Computed values

We ran DFT-LDA on CaMgAu2 (space group P4/mmm) and found that its formation energy is -0.71 eV/atom.
We ran GGA-PBEsol on CsRbSn2F6 (space group Amm2) (remark: without LO-TO splitting) and found that its maximum zone-center phonon frequency (no LO-TO splitting) is 476 cm⁻¹.